Within LAK on r2SCAN geometries, an O atom (bonded to 2 In and 1 Ga; 3.88 Å from the defect) at interstitial H (charge -1; as a hydroxyl; nearest metals Ga at 2.3 Å, Ga at 2.5 Å, Zn at 2.8 Å, In at 2.9 Å and In at 3.0 Å) in amorphous InGaZnO4 (remark: such values missed their lab check; a learned potential made the glass; it may ionize in a larger cell; metals trap two of the electrons, and in HSE06 such forms are almost never as stable as charge +1; includes a lasting rearrangement of the glass) is found to have a ¹⁷O QCC (C_Q) of 4.92 MHz.